Calculated properties

tetragonal TaPd4 (I4/m) by DFT (PBEsol) -> average volume per atom 15 A^3/atom
Pt5SbSe3 (P-1) by DFT (r2SCAN) -> average volume per atom 19 A^3/atom
tetragonal Pd5TlTe2 (I4/mmm) by r2SCAN+rVV10 -> average volume per atom 20 A^3/atom
monoclinic CsCaInS3 (C2/c) by vdW-DF3-opt2 -> average volume per atom 31 A^3/atom